Calculated properties

- Rb2NiF6 (Fm-3m), +1% biaxial strain in the (001) plane: GGA-PBEsol (remark: doubtful) mean electron mass 3.30 m_e
- InSb, +1% equibiaxial strain in (111): GGA-PBE lattice constant a 6.667 Å, density 5.303 g/cm³, mean distance to the nearest neighbour 2.876 Å, shortest distance from Sb to its first shell of neighbours 2.876 Å, longest distance from Sb to its first shell of neighbours 2.891 Å, strain normal to the (111) plane -0.590 %; vs experiment: unstrained InSb (F-43m): a = 6.479 Å (298 K); unstrained InSb (zincblende, F-43m): density 5.7751 g/cm³ (300 K)
- SnO2 (I-4): GGA-PBE mean electron mass 0.53 m_e; vs experiment: SnO2 (P42/mnm): electron mass 0.3 m_e (density-of-states)
- Tl2SbCl (No. 187): PET-MAD-S 1.6 (machine-learned potential) (remark: doubtful: it includes the strain energy of another functional's geometry) energy of formation -0.3 eV/atom